Compound, Symmetry, Theory, Result
YRuIrGa2, I-4m2, DFT (r2SCAN), density 9.727 g/cm³; mean nearest-neighbor separation 2.595 Å; length of lattice vector a 4.333 Å; lattice constant c 9.485 Å; average distance from the Y site to its 18 nearest neighbors 3.286 Å
trigonal CsRbZn2P2, P-3m1, DFT (r2SCAN), density 4.175 g/cm³; mean nearest-neighbor separation 2.801 Å; length of lattice vector a 4.090 Å; lattice constant c 11.29 Å; average distance from the Rb site to its 12 nearest neighbors 3.601 Å